compound	symmetry	system	method	longitudinal modulus, as AMSET was given it [GPa]
tetragonal magnesium cadmium tin phosphide (MgCdSn2P4)	I-4, No. 82	-	strained cells' stresses (r²SCAN+rVV10)	106
hexagonal sodium beryllium arsenide (NaBeAs)	P6_3/mmc, No. 194	temperature: 900, bands: hse06, carriers: holes, doping: 19	strained cells' stresses (r²SCAN+rVV10)	101